Computed values

With HSE12s, we obtain for YAgZnAl2 (I4mm) (in the YCuZnAl2 lattice) (remark: without LO-TO splitting) a highest phonon wavenumber at q = 0 (without LO–TO splitting) of 325 cm⁻¹.
With LAK, we obtain for V3S4Se2 (P3m1) a N(E) within ~0.2 eV of EF of 0.439 states/eV per atom, a spin polarisation in the vicinity of the Fermi level of 86.92 % and a max. atomic spin moment ms of 1.242 μB.
With r2SCAN+SOC, we obtain for PtAg (Pmmn) an atomic volume of 16.2 Å^3/atom.
With DFT (r2SCAN), we obtain for Sc2Zr2Ag (I4/mmm) a phonon-limited basal-plane resistivity at 300 K of 72.45 μΩ·cm, a phonon contribution to the c-axis resistivity at 300 K of 117.1 μΩ·cm, a dimensionless electron–phonon coupling λel-ph of 1.162 and a mean free path le of conduction electrons at 300 K of 2.090 nm.
With r2SCAN+rVV10, we obtain for Mo4S3SeTe4 (P3m1) (-1.6% biaxial strain in the (0001) plane) a strain energy Es of 7.582 meV/atom and an average of the two in-plane principal stresses (tension taken as positive) of -3.565 GPa.
With hybrid DFT (HSE06), we obtain for MnCoRuSn (Pmmm) (remark: doubtful) an atomic volume of 15.0 Å^3/atom.
With OFR2, we obtain for InGaP2 (P3m1) an atomic volume of 22.7 Å^3/atom.
With DFT (PBEsol), we obtain for TiZn3 (P63/mmc) (on the lattice of ZrZn3) a phonon-limited basal-plane resistivity at 300 K of 50.24 μΩ·cm, a phonon contribution to the c-axis resistivity at 300 K of 56.30 μΩ·cm, a dimensionless electron–phonon coupling λel-ph of 0.585 and a mean free path le of conduction electrons at 300 K of 3.432 nm.
With DFT (PBEsol), we obtain for Y2LaGaN (P4/mmm) (remark: without LO-TO splitting) a highest phonon wavenumber at q = 0 (without LO–TO splitting) of 405 cm⁻¹.
Calculations on SnSi3 (P-4m2) (-1.5% uniaxial strain along [100]) with hybrid DFT (HSE06) yield a calculated direct gap Eg,dir of 0.898 eV.
With PBEsol+D3(BJ), we obtain for SrMgO4 (C2) a directional harmonic mean hole mass ⟨1/mh*⟩⁻¹ of 1.782 mₑ.
With DFT (PBEsol), we obtain for ZrTa3C4 (Pm-3m) a bulk resistivity at room temperature of 16.7 μΩ·cm.
Calculations on KGaSnS4 (I-4) (-1.5% biaxial strain in the (001) plane) with DFT (r2SCAN) yield a lowest optical-branch frequency at the BZ center (negative for an imaginary mode) of 69.36 cm⁻¹, an ε∞ (isotropic average) of 4.412, a direction-averaged n(0) of 2.100 and an optical anisotropy Δn (ne − no) of -0.035.
With SCAN+rVV10, we obtain for Sc2GeSb2Te7 (P-3m1) (+2% biaxial strain in the (0001) plane) an atomic volume of 31.5 Å^3/atom.
Calculations on GaAsSSe3 (P1) with DFT (PBEsol) (remark: doubtful) yield an ε(0) of 17.9.
Calculations on Mn2CoZn (P4mm) with hybrid DFT (HSE06) yield a formation energy of -0.02 eV per atom.
Calculations on Zn5SSe4 (R3m) with DFT (PBEsol) (remark: doubtful) yield an ε(0) of 10.1.
Calculations on CaInO6I (P312) with r2SCAN+D3(BJ)-ATM yield a formation energy of -1.59 eV per atom.
With EAM (force field), we obtain for AgAl7 (Cmmm) a compression modulus of 88 GPa.
Calculations on Ta2Ti3Mn (R-3m) with AM05 (remark: doubtful: it includes the strain energy of another functional's geometry) yield a formation energy of -0.07 eV per atom.
Calculations on Mg3NbSbO8 (R3m) with r2SCAN+D3(BJ) (remark: doubtful) yield a directional harmonic mean hole mass ⟨1/mh*⟩⁻¹ of 1.450 mₑ.
With DFT (r2SCAN), we obtain for MnCu4In (F-43m) (uniaxial strain ∥ [110]: +2%) an atomic volume of 13.9 Å^3/atom.
Calculations on Cd2Fe3Si (R-3m) ((0001) in-plane biaxial strain of +2.4%, no out-of-plane cell relaxation) with WC yield a magnetic moment per atom of 1.06 μB/atom.
Calculations on Ge2Si (I4/mcm) with r2SCAN+SOC yield a N(E) within ~0.2 eV of EF of 0.361 states/eV per atom.